YInSe₂ (R3̄m) was studied in an optimally tuned hybrid with spin-orbit coupling, where its computed band gap equals 1.40 eV.
SnTa3S6 (P63/mcm) was studied in r2SCAN, where its net magnetic moment equals 0.00 μB per atom.
tribarium silicate (Ba₃SiO₅) (I4/mcm) was studied in r2SCAN, where its static dielectric constant equals 22.8.
Within r2SCAN, the (111̄) facet of Fe₄Rh₃ (C2/m) is found to have a work function of 4.16 eV.